First-principles data

Compound & Space group & System & Functional & Result & measured \\
\hline
LuAlO3 & P21/m & - & r²SCAN & lowest optical phonon at the zone centre (negative if imaginary) 127.2 cm⁻¹; mean electronic relative permittivity 3.196; long-wavelength refractive index (mean over directions) 1.788 & LuAlO3 (Pnma): refractive index 1.94 (single crystal, at 365 nm, Ce-activated) \\
Bi$_{2}$Ca$_{2}$Ba & P$\bar{3}$m1 & - & PET-MAD-S 1.6+D3(BJ) (machine-learned potential) & volume 40 Å³/atom & - \\
SrMgCu2Ag2 & P-3m1 & - & HSE12s & calculated band gap 0.0 eV & - \\
SnNa$_{2}$As$_{2}$ & P$\bar{3}$m1 & - & PBEsol+SOC & energy of formation -0.1 eV/atom & - \\
ZnNb$_{4}$C$_{2}$S & P$\bar{6}$m2 & - & r2SCAN+SOC & calculated band gap 0.0 eV & - \\
AuK$_{4}$RbP$_{2}$ & R$\bar{3}$m & - & MACE-MPA-0+D3(BJ) (machine-learned potential) & shear modulus (Hill average) 7.97 GPa; Young's modulus (Hill average) 21.53 GPa; elastic constant C11 43.22 GPa; elastic constant C12 20.12 GPa; elastic constant C13 9.25 GPa; elastic constant C33 52.40 GPa & - \\
InGa3P4 & Amm2 & - & HSE06 & calculated band gap 1.7 eV & - \\
PtTiS$_{2}$Te$_{2}$ & P3m1 & in the unit cell of SnPtS$_{2}$Te$_{2}$ & rVV10 & density of states within about 0.2 eV of the Fermi level 0.796 states/eV per atom & - \\
Zr$_{2}$MgC & R3m & in the unit cell of MgTi$_{2}$C & HSE06 & calculated band gap 0.0 eV & - \\
PtMnTaTi & F$\bar{4}$3m & - & PBEsol & density of states within about 0.2 eV of the Fermi level 1.179 states/eV per atom; mean Fermi velocity 3.127 10⁵ m/s & - \\
ScSnSbTe4 & R3m & -1% uniaxial strain along [0001] & HSE06 & calculated smallest direct gap 0.661 eV & - \\
Y$_{3}$PSe$_{2}$ & C2/m & - & HSE06 & volume 23 Å³/atom & - \\
half-Heusler SnPdZr & - & ε$_{biax}$ = +2% in the (111) plane, all other strains zero & PET-MAD-S 1.6 (machine-learned potential) & energy relative to the unstrained cell 14.55 meV/atom; mean in-plane stress, positive in tension 5.178 GPa & - \\
TaMo3Ni2 & Fmm2 & - & EAM (force field) & bulk modulus 248 GPa & - \\
Cd$_{2}$SeS & P$\bar{4}$m2 & 3/3 superlattice & PBEsol+D3 & volume 26 Å³/atom & - \\
PbSc & Cmcm & - & PBEsol & density of states within about 0.2 eV of the Fermi level 0.636 states/eV per atom; mean Fermi velocity 4.223 10⁵ m/s & - \\
D022 TaAl3 & I4/mmm & +2% biaxial strain in the (001) plane, other dimensions held & BEEF-vdW & density of states within about 0.2 eV of the Fermi level 0.183 states/eV per atom; mean Fermi velocity 3.096 10⁵ m/s; energy relative to the unstrained cell 13.02 meV/atom; mean in-plane stress, positive in tension 6.296 GPa & - \\
In3YSb2Te6 & Cm & - & PBEsol & calculated smallest direct gap 0.480 eV & - \\
Be2SnGeP4 & I-4 & - & PET-OMAD-S (machine-learned potential) & bulk modulus 80 GPa & - \\
Ge$_{5}$S$_{2}$Se$_{2}$Te & R3m & - & HISS & volume 24 Å³/atom & - \\
Pt$_{2}$HfTe$_{6}$ & R$\bar{3}$ & - & rVV10 & elastic constant C33 28.43 GPa; elastic constant C44 12.88 GPa; Poisson's ratio (Hill average) 0.318 & - \\
Nb$_{2}$HfS$_{6}$ & P$\bar{3}$1m & - & LDA & energy of formation -1.5 eV/atom & - \\
PdAu2InSb2 & P-4m2 & - & PBEsol & energy of formation 0.0 eV/atom & - \\
Sr4ZnAu & P4/mmm & - & PBEsol & energy of formation -0.2 eV/atom & - \\